| Formula | Space group | Theory | Distance to the convex hull [meV atom⁻¹] | E<sub>coh</sub> [eV/atom] | Theoretical density [g/cm³] |
|---|---|---|---|---|---|
| SrB<sub>2</sub>H<sub>6</sub> | R3m | r2SCAN+rVV10 | 27 | 3.60 | 2.09 |